DFT results

monoclinic Ni3RhPt2 (P2/m, #10) / r2SCAN / shear modulus μ 99 GPa / Young's modulus of elasticity 260 GPa
orthorhombic Lu2Mg3O6 (Cmc2_1, #36) / r2SCAN / bulk modulus B 159 GPa
tetragonal NiIr2Zn2GeSb (P4/nmm, #129) / r2SCAN / ΔHf -0.13 eV/atom
Mo13S25 (Pmma) / a learned potential, on slabs that it relaxed and DFT didn't / average surface energy of the equilibrium crystal shape from slabs relaxed with a machine-learned potential rather than DFT 1.09 J/m^2 / relative area of the predominant {hkl} family on the equilibrium crystal shape (ECS), from MLIP-optimized slabs without DFT reoptimization 50 % / equilibrium crystal shape (ECS) flatness (slabs relaxed by ML potential, not DFT) 1.41 / elongation of the equilibrium crystal shape from slabs relaxed with a machine-learned potential rather than DFT 1.44 / sphericity of the equilibrium crystal shape from slabs relaxed with a machine-learning potential rather than DFT 0.87
orthorhombic copper chromate (Cmcm, #63) / r2SCAN / mass density 4.28 g cm⁻³ / cohesive energy (E_coh) 4.56 eV/atom
orthorhombic Gd7HfV7SiO32 (Fmm2, #42), (010) surface plane / r2SCAN / surface formation energy 0.65 J/m^2
Heusler Co2FeSi, (110) surface plane / PET-MAD / non-dissociative CO adsorption energy for structures optimised and evaluated with a machine-learning interatomic potential -2.35 eV
triclinic ferric vanadate (P-1, #2) / r2SCAN+U / ΔHf -2.05 eV/atom